Computed values

A Pb dopant on an Ir site (PbIr) in Ti3IrO [Cmcm, orthorhombic] (1 in 6) was studied in rev-vdW-DF2 (remark: doubtful: it includes the strain energy of another functional's geometry), where its substitution energy equals 3.06 eV. Within rSCAN, the (010) surface plane of Li2S (lithium sulfide) [Pnma, orthorhombic] (9.4 Å film) (remark: doubtful: it includes the strain energy of another functional's geometry) is found to have a surface energy of 0.61 J/m2. Within DFT-LDA, Ga4Al2N5As [P3m1, trigonal] is found to have a density of states within about 0.4 eV of the Fermi energy of 0.101 states/eV per atom. Within r2SCAN meta-GGA, the (100) surface plane of LaRu2GeN [Cmcm, orthorhombic] (3.9 Å film) is found to have a work function φ of 3.81 eV. The (11-20) surface of Cd4HgS4Se [R3m] (8.3 Å film) was studied in r2SCAN meta-GGA, where its valence band maximum below the vacuum level equals 6.08 eV. The (10-10) surface plane of TiCu3Al2 [P6_3/mmc, hexagonal] (7.1 Å film) was studied in HSE06 hybrid DFT, where its calculated electronic band gap equals 0.00 eV. Within HSE06 hybrid DFT, CsAgF3 [C2/m, monoclinic] (remark: doubtful: the cells may be in different spin or electronic states, so their differences needn't come from the stated change) is found to have a density of states within about 0.4 eV of the Fermi energy of 0.158 states/eV per atom. Within r2SCAN meta-GGA, a neutral Te-on-I antisite in AgIn2Te3I [P1] (28-atom cell) is found to have a net spin magnetization integrated over the cell of 1 Bohr magnetons and a largest atomic spin magnetic moment of 0.360 Bohr magnetons.